Computed values

The reaction Mn(iPr-amd)2 → Mn(iPr-amd)* + iPr-amd* (Mn(iPr-amd)2 = bis(N,N'-diisopropylacetamidinato)manganese) on bare TiN(100) (1.78 nm² cell) was studied in r2SCAN+rVV10 (remark: not checked against measurements), where its ΔE, separated reactants → adsorbed products equals -2.55 eV.
Within rev-vdW-DF2//r2SCAN+rVV10, the reaction Mo(CO)6 → Mo(CO)5* + CO on hydrogen-terminated silicon (110) surface with one H atom on each topmost Si (supercell area of 1.25 nm²) (remark: r2SCAN+rVV10 missed its lab check on barriers) is found to have an activation energy from the adsorbed state of 1.50 eV and an E$_{TS}$ − E(separated reactants) of 1.20 eV.
The reaction O-H* + AsH3 → O-AsH2* + H2 (with that O pulled off the surface in the product's settled form, so that the unit has no bond to the surface) on amorphous Al2O3 with 7.2 OH per nm² (1.11 nm² cell) was studied in r2SCAN+rVV10 (remark: one patch of a glass that a learned potential made; the slab has a lower form), where its H-H separation at the saddle point (bond formed in the reaction) equals 1.12 angstrom, its d$_{TS}$(As–O) of the bond formed in the reaction equals 1.96 angstrom, its d$_{TS}$(O–H) of the bond cleaved in the reaction equals 1.13 angstrom, its d$_{TS}$(As–H) of the bond cleaved in the reaction equals 1.96 angstrom and its lower bound on the saddle-point imaginary frequency equals 610 cm^-1.
The reaction Mo(C6H6)* + H2 → Mo(H2)* + C6H6 (with the co-reactant's H-H bond parted) on amorphous TiO$_2$ surface model with OH at 4.1 nm⁻² and a bound Mo(C$_6$H$_6$) species produced from Mo(C$_6$H$_6$)$_2$ with loss of C$_6$H$_6$ (supercell area of 1.46 nm²) was studied in optB88-vdW//r2SCAN+rVV10 (remark: not checked against measurements; a lower path may exist; a spin crossing wasn't calculated; one patch of a glass that a learned potential made; the precursor's own reaction is doubtful), where its activation energy from the adsorbed state equals 1.02 eV and its E$_{TS}$ − E(separated reactants) equals 0.48 eV.
(1,3-cyclohexadiene)(p-cymene)ruthenium adsorbed on hydroxylated ZrO$_2$($\bar{1}$11) in the monoclinic phase, with 4.5 bridging OH/nm² (supercell area of 1.33 nm²) was studied in transition-state theory on optB88-vdW//r2SCAN+rVV10 (remark: not checked against measurements), where its activation energy for molecular desorption from the Arrhenius equation at 250 °C equals 1.18 eV, its 150 °C rate constant for desorption as the intact molecule, as log10(k/s⁻¹) equals 4.7, its 250 °C rate constant for desorption as the intact molecule, as log10(k/s⁻¹) equals 7.4, its 350 °C rate constant for desorption as the intact molecule, as log10(k/s⁻¹) equals 9.2 and its 450 °C rate constant for desorption as the intact molecule, as log10(k/s⁻¹) equals 10.5.
The reaction AlCl3 → AlCl* + Cl* + Cl* (in which further bonds part too) on pristine Mo(110) (supercell area of 1.12 nm²) was studied in r2SCAN+rVV10 (remark: the saddle may be that of another motion), where its d$_{TS}$(Al–Cl) of the bond cleaved in the reaction equals 2.21 angstrom and its lower bound on the saddle-point imaginary frequency equals 59 cm^-1.
Within optB88-vdW//r2SCAN+rVV10, the reaction Ru(acac)2(CO)2 → Ru(acac)(CO)2* + acac* (Ru(acac)2(CO)2 = bis(acetylacetonato)dicarbonylruthenium) at a full inhibitor layer of butanethiol (bound by BuSH → C4H9S* + ½ H2; 5.7 per nm²) on pristine Ru(0001) (supercell area of 1.57 nm²) (remark: not checked against measurements; a structure isn't fully relaxed; a surface atom is drawn up, over an unknown barrier; from a constrained structure, not a true saddle) is found to have an E$_{TS}$ − E(separated reactants) of 6.91 eV, an activation energy from the adsorbed state of 7.72 eV and an inhibitor-induced shift in transition-state energy (inhibited minus uninhibited surface, each at its best site) of 9.52 eV.
Within transition-state theory on HSE06-D3(BJ)//r2SCAN+rVV10, the reaction [C2H3O2]* + Ru(acac)2(CO)2 → [C2H3O2]Ru(acac)2(CO)* + CO (Ru(acac)2(CO)2 = bis(acetylacetonato)dicarbonylruthenium) at a full inhibitor layer of acetic acid (bound by AcOH + OH* → C2H3O2* + H2O; 0.7 per nm²) on methylated a-SiO$_2$ slab modeling SiOCH, bearing 2.8 Si-CH$_3$ groups and 1.4 OH groups per nm² (in-plane cell area 1.45 nm², pressure of the gas 10 Pa) (remark: not checked against measurements; crowded by its periodic images; one patch of a glass that a learned potential made; the slab may have a lower form; with estimated vibrations) is found to have a log10(k/s⁻¹) from the adsorbed state at 250 °C of -15.1.
The reaction O-H* + HfCp(OMe)3 → O-Hf(C5H5)(OMe)2* + MeOH (HfCp(OMe)3 = (cyclopentadienyl)trimethoxohafnium) at a full inhibitor layer of (dimethylamino)trimethylsilane (bound by SiMe3(NMe2) + H* → SiC3H9* + C2H7N; 2.5 per nm²), less one molecule per cell, on amorphous HfO$_2$ with 6.7×10¹⁴ OH/cm² (in-plane cell area 1.19 nm², pressure of the gas 10 Pa) was studied in transition-state theory on ωB97M-V//r2SCAN+rVV10 (remark: not checked against measurements; one patch of a glass that a learned potential made; with estimated vibrations), where its log₁₀ of the net reaction rate per surface site (s⁻¹) at 150 °C, side reactions ignored equals -0.5, its log₁₀ of the net reaction rate per surface site (s⁻¹) at 250 °C, side reactions ignored equals 0.2 and its log₁₀ of the net reaction rate per surface site (s⁻¹) at 350 °C, side reactions ignored equals -0.5.
The reaction Si3H8 → SiH(SiH3)2* + H* on clean Ge(100)-p(2×2) with buckled dimers (supercell area of 1.28 nm²) was studied in r2SCAN+rVV10 (remark: this method missed its lab check on barriers; a lower path may exist), where its activation energy from the adsorbed state equals 0.49 eV and its E$_{TS}$ − E(separated reactants) equals -0.29 eV.
Trichloro(cyclopentadienyl)hafnium adsorbed on pristine Co(0001) (supercell area of 0.84 nm²) was studied in r2SCAN+rVV10, where its molecular adsorption energy (negative if bound) equals -2.18 eV.
Within r2SCAN+rVV10, the reaction Ru(EtCp)2 → C14H17Ru* + H* (by C-H scission; Ru(EtCp)2 = bis(ethylcyclopentadienyl)ruthenium) at a full inhibitor layer of aniline (bound by aniline → C6H6N* + ½ H2; 3.9 per nm²) on bare Cu(100) (1.01 nm² cell) (remark: not checked against measurements; crowded by its periodic images) is found to have an activation energy from the adsorbed state of 2.89 eV.